According to PBEsol, Fe2Sc3InS8 (iron scandium indium sulfide) (#166) has a magnetization M of 0.57 μB per atom.
At the LDA level, a neutral O-site vacancy (site 5 of 6) in HfZr3O8 (hafnium zirconium oxide) (#38) (cell size N_atoms = 24) shows a calculated largest eigenvalue gap in the neighborhood of the Fermi level of 2.896 eV and a calculated energy of the lowest unoccupied state relative to the highest occupied state of 0.866 eV.
At the PBEsol level, Zr on the Ta site in Sr2TiTaO6 (strontium titanium tantalum oxide) (#87) (1 of 4 replaced) (remark: doubtful) shows a substitution energy E_sub of -1.50 eV.
At the PBEsol+U level, HfGeTi2O8 (#143) shows a V/N of 24.7 Å^3/atom.